According to r2SCAN, Sc₂InP₃ in P6̄m2 (P = 5 GPa) has a near-Fermi-level density of states (DOS, window half-width ≈ 0.2 eV) of 0.170 states/eV per atom.
According to AM05, barium iron niobate (Ba₂FeNbO₆) in P4/mmm (+1.6% (110) biaxial strain, out-of-plane dimension fixed) has a near-Fermi-level density of states (DOS, window half-width ≈ 0.2 eV) of 0.250 states/eV per atom, a DOS spin polarization near EF of -47.40 % and a largest local magnetic moment (spin contribution) of 3.485 μ_B.
At the PBEsol level, Fe₂Co₆NiSi₃ in I4/mmm (-2% uniaxial deformation along [100]) shows a magnetic moment per atom of 1.0 μB per atom.
When KF (Fm-3m) is measured, the electronic permittivity is 1.85 (square of refractive index) and the refractive index is 1.36 (rocksalt, single crystal). According to PBEsol, B1 potassium fluoride has an ε∞ (isotropic average) of 2.019, a direction-averaged n(0) of 1.421 and a double refraction (ne − no) of 0.000.
According to MACE-MPA-0 (machine-learned potential), Y₂AgO₄ in I4/mmm (remark: without LO-TO splitting) has a highest optical phonon frequency at Γ of 664 cm^-1.
At the r2SCAN level, Nb₃Co₃SnGeSi₂ in Pm (+2% uniaxial deformation along [100]) (remark: doubtful: the cells may differ in a second way, such as a distortion that only some of them made, so their differences needn't come from the stated change) shows a lattice constant b of 3.598 Å, a lattice parameter c of 6.885 Å, a shortest bond length from Co to its first coordination sphere of 2.217 Å, a largest Co–ligand distance in the first coordination shell of 2.628 Å and an average lateral strain of -0.728 %.
At the PET-MAD-S 1.6 (machine-learned potential) level, InGa₅AlSb₇ in R3m ((101̄0) plane strained biaxially by +0.8%) shows a mean atomic volume of 30 A^3/atom.
According to PBE, ScIn2GaO6 in R3 has a mh* (harmonic average over directions) of 2.014 m_e.